DFT results

hexagonal Li2CoSi3 in P63/mmc, hexagonal was studied in DFT-r2SCAN, where its ΔHf equals -0.30 eV/atom.
Within DFT-r2SCAN, Cs2CuCoS2Cl in I-4m2 is found to have a ΔHf of -1.18 eV/atom.
Within DFT-r2SCAN, tetragonal Zr6Pd2Pt in I4/mcm, tetragonal is found to have a ΔHf of -0.59 eV/atom.
monoclinic KNbOI4 in C2, monoclinic was studied in r²SCAN+rVV10, where its ΔHf equals -1.34 eV/atom.
cubic IrPtAl2 in Fm-3m, cubic was studied in DFT-r2SCAN, where its ΔHf equals -0.93 eV/atom.
wolframite-type magnesium tungstate was studied in DFT-r2SCAN, where its ΔHf equals -2.65 eV/atom. Experiment gives it a formation enthalpy of -1533.9 kJ/mol (monoclinic, 298 K).
Within r²SCAN+U+rVV10, tetragonal TiWBr6 in P42/m, tetragonal is found to have a ΔHf of -1.01 eV/atom.
Within r²SCAN+rVV10, chalcopyrite zinc tin antimonide is found to have a ΔHf of -0.08 eV/atom.
Within DFT-PBE, ScAgSn in Ima2 is found to have a ΔHf of -0.47 eV/atom.
triclinic Co2O2(SO4)·3H2O in P1, triclinic was studied in r²SCAN+rVV10, where its ΔHf equals -1.22 eV/atom.
trigonal AuInP2S6 in P-31c, trigonal was studied in r²SCAN+rVV10, where its ΔHf equals -0.33 eV/atom.
Within DFT-PBE, Cs3TlTeS in P-1 is found to have a ΔHf of -0.87 eV/atom.
HfZrN2 in P4/mmm was studied in DFT-r2SCAN, where its ΔHf equals -1.91 eV/atom.
Within DFT-r2SCAN, Li4CrMn2P3 in Cmme is found to have a ΔHf of -0.69 eV/atom.
orthorhombic K2Ag2SnS4 in Fddd, orthorhombic was studied in r²SCAN+rVV10, where its ΔHf equals -0.78 eV/atom.
LiCdBO3 in P-1 was studied in DFT-r2SCAN, where its ΔHf equals -2.15 eV/atom.
Within r²SCAN+rVV10, orthorhombic KCu4S4 in Cmmm, orthorhombic is found to have a ΔHf of -0.45 eV/atom.
Ni2TaTe2 in Pnma was studied in DFT-PBE, where its ΔHf equals -0.28 eV/atom.
orthorhombic AgSbSBr2 in Cmcm, orthorhombic was studied in optB86b-vdW, where its ΔHf equals -0.40 eV/atom.
Within DFT-r2SCAN, hexagonal CeRu3Si2 in P6/mmm, hexagonal is found to have a ΔHf of -0.69 eV/atom.
YNi4PdP3 in Cmcm was studied in DFT-r2SCAN, where its ΔHf equals -0.74 eV/atom.
Within DFT-r2SCAN, PbSiO3 in Pm-3m is found to have a ΔHf of -1.96 eV/atom. In the lab, PbSiO3 (phase not stated) shows a formation enthalpy of -1145.7 kJ/mol (298 K).
Within DFT-PBE, orthorhombic Fe2O2(CO3) in Amm2, orthorhombic is found to have a ΔHf of -1.20 eV/atom.
Cr2ZrWO8 in P2 was studied in DFT-r2SCAN, where its ΔHf equals -2.68 eV/atom.